| formula | space group | system | theory | remark | result |
|---|---|---|---|---|---|
| Cu2HgGeTe2Se2 | C2, No. 5 | - | r2SCAN | - | G-modulus 23 GPa; Young's modulus of elasticity 62 GPa |
| cubic perovskite barium stannate | - | - | HSE06 | - | magnetic moment per atom 0.00 μB/atom |
| (10-10) Ta5Ge3B surface | P63/mcm, No. 193 | - | r2SCAN | - | work function φ 4.62 eV |
| YbHg2 | P6/mmm, No. 191 | - | OFR2 | - | magnetic moment per atom 0.00 μB/atom |
| KInSe2 | I-42d | - | r2SCAN | - | density 3.95 g/cc; energy relative to competing phases 36 meV per atom; atomization energy per atom 3.16 eV per atom |
| Ti2InC | P63/mmc | - | PBEsol | - | resistivity of a square wire of width 8 nm at room temperature 18.3 μΩ-cm |
| MnHfCl6 | P-31c | - | r²SCAN+U+rVV10 | - | four-phonon scattering fraction for heat-carrying modes at room temperature from the Boltzmann transport equation with r2SCAN+U 12.4 %; Λ50 (r2SCAN+U phonon BTE, 300 K) 18.0 nm |
| Tl5Hg2Te5 | C2/m | - | r2SCAN | - | formation energy -0.28 eV per atom |
| Sc4Zn | I4/mmm, No. 139 | wavelength: 633, thickness: 10 | PBEsol | - | CIE b* -2; CIELAB chroma C*ab 2; total solar absorptance of a smooth, flat surface 43 %; daylight transmittance at a film thickness of 10 nm 30 %; spectral width of the hyperbolic region 0.00 eV; ΔR between polarizations at 633 nm 8 points |
| Tl2Cd5Se8 | I-4m2, No. 119 | - | r²SCAN+rVV10 | - | lattice thermal conductivity along the most conductive direction at room temperature (BTE, r2SCAN) 2.64 W/mK |
| LiNi2H3P4O14 | Cc, No. 9 | - | HSE06, on the structure from r²SCAN+U | - | electronic dielectric constant 2.57 |
| Hf2TiN | Immm, No. 71 | - | r2SCAN | - | G-modulus 90 GPa; Young's modulus of elasticity 229 GPa |
| BaAg4Te3 | Cmcm, No. 63 | element: Te | r²SCAN+rVV10, harmonic | - | min. optical phonon freq. at Γ (DFT-r2SCAN, neg. if imag.) 13 cm⁻¹; highest zone-centre mode frequency from r²SCAN, neglecting LO–TO splitting 145 cm⁻¹; DFT (r2SCAN) frequency of the lowest-lying period-doubling lattice mode (imaginary taken as negative) 7 cm⁻¹; largest imaginary phonon frequency (r2SCAN, given as negative, 0 if none) 0 cm⁻¹; maximum phonon energy ħω_max (r²SCAN) 145 cm⁻¹; first moment of the normalized r2SCAN phonon density of states 81 cm⁻¹ |
| potassium plumbite | P-1, No. 2 | - | r²SCAN+rVV10 | - | density 4.84 g/cc; energy relative to competing phases -8 meV per atom; atomization energy per atom 3.56 eV per atom |
| Ba6ZrO8 | Fm-3m, No. 225 | - | DD-r²SCANH with spin-orbit coupling | - | lowest direct band-to-band transition energy minus band gap in DD-r2SCANH 0.00 eV |
| (10-1) Zr2Ni2P3 surface | C2/m, No. 12 | spin-restricted | r2SCAN | - | E_surf 1.09 J/m^2 |
| KCuZrS3 | Cmcm, No. 63 | - | strained cells' stresses (r²SCAN) | - | P-wave modulus M as provided to AMSET 80 GPa |
| TaFeAs | Pnma, No. 62 | - | r2SCAN | - | formation energy -0.26 eV per atom |
| Mg2In2Se4S | P-3m1, No. 164 | - | r2SCAN | - | formation energy -1.06 eV per atom |
| perovskite BaZrS3 | Pnma | (101) surface | r²SCAN+rVV10 | may be polar | E_surf 0.75 J/m^2 |
| (103) SrGeOSe2 surface | P212121, No. 19 | - | r²SCAN+rVV10 | - | E_surf 0.62 J/m^2 |
| CuAl3Sb2Te2 | P-4m2, No. 115 | - | Boltzmann equation in the hybrid HSE06 | - | ratio of coherences' conductivity κC to total lattice thermal conductivity at room temperature (Boltzmann equation, HSE06) 0.34 %; κL anisotropy (max/min) at room temperature from the HSE06 phonon BTE 1.68; min. principal κL (300 K, BTE, HSE06) 9.66 W/mK; mean frequency-normalised phonon linewidth at room temperature from HSE06 Boltzmann transport 0.63 %; average lattice thermal conductivity at room temperature from the Boltzmann transport equation (HSE06) 14.02 W/mK; κl,avg (HSE06, T = 300 K, grain size 20 nm) 3.01 W/mK |
| Ba2LaO3 | Immm, No. 71 | - | phonons alone in r²SCAN, at 300 K | - | electron λ_mfp (300 K, r2SCAN, any SOC correction applied) 6.5 nm; phonon-limited electrical resistivity at room temperature 34.42 μΩ-cm |
| Nd3Cu4Si4 | Immm, No. 71 | - | r2SCAN | 4f levels left out | calculated band-gap energy 0.00 eV |
| BaSF | C2/m, No. 12 | - | an optimally tuned hybrid (PBE-based, with a spin-orbit correction) | - | calculated difference between the minimum direct gap and the fundamental gap with the optimally tuned hybrid functional 0.05 eV |
| TlSe-type thallium indium ditelluride | - | - | a model fitted to full electron-phonon transport (PBEsol, on bands fitted to HSE06's, with spin-orbit coupling) | - | p-type PF_max (averaged over directions, model fitted to full electron-phonon matrix elements) 8.5 μW/(cm K²) |
| Ta2Te2S | P21/m | - | r2SCAN | - | bulk modulus B0 68 GPa |
| MoO(PO4) | Cc | - | r²SCAN+U | - | Λ50 (r2SCAN+U phonon BTE, 300 K) 29.1 nm; four-phonon scattering fraction for heat-carrying modes at room temperature from the Boltzmann transport equation with r2SCAN+U 18.5 % |
| ScB3O6 | C2, No. 5 | - | r²SCANh | - | total (electronic + ionic) dielectric constant 6.6 |
| Tm4B3C4 | P-1, No. 2 | - | r2SCAN | - | average volume per atom 12.9 Å3/atom |
| Ag2SiP2 | I-42d, No. 122 | - | r²SCAN, without spin-orbit coupling, over all directions | - | conduction-band effective mass 0.21 m₀ |
| magnesium thioaluminate | R-3m, No. 166 | - | ensemble Monte Carlo (on r²SCAN's valleys corrected by HSE06) | - | electron drift velocity vd at E = 100 kV/cm 0.61 10⁷ cm/s |